DFT results

At the DFT-PBEsol level, Ta2O5 in #139 shows a total-energy difference E − E_Cmmm of 149.8 meV/atom.
At the DFT-PBE level, SbNbO4 in #52 (remark: doubtful: it includes the strain energy of another functional's geometry) shows a total-energy difference E − E_Cmmm of -172.2 meV/atom.
According to MACE-MPA-0 (machine-learned potential), FeNi2 in #139 has a total-energy difference E − E_Cmmm of 15.15 meV/atom.
At the PW91 level, WMn in #221 (remark: not the ground state; doubtful: it includes the strain energy of another functional's geometry) shows a total-energy difference E − E_Cmmm of 4.57 meV/atom.
At the DFT (LDA) level, CrVO4-III (remark: doubtful: it includes the strain energy of another functional's geometry) shows a total-energy difference E − E_Cmmm of 54.49 meV/atom.
According to PW91, B2 CoFe in #221 (remark: doubtful: it includes the strain energy of another functional's geometry) has a total-energy difference E − E_Cmmm of -47.77 meV/atom.
At the revPBE level, ordered Mg0.75Zn0.25O in #221 (remark: doubtful: it includes the strain energy of another functional's geometry) shows a total-energy difference E − E_Cmmm of -1.71 meV/atom.
At the DFT-PBE level, BiTaO4 in #88 shows a total-energy difference E − E_Cmmm of -100.0 meV/atom.
According to DFT-PBEsol, MnFe3 in #187 (remark: doubtful) has a total-energy difference E − E_Cmmm of -64.37 meV/atom.